Calculated properties

1. Fe(110) (Im-3m) grown on Co2FeAl(110) (Fm-3m): r²SCAN+rVV10 interfacial work of separation 5.72 J m⁻², minimum distance across the interface d_min 2.41 angstrom, work function difference (Fe minus Co2FeAl) 0.216 eV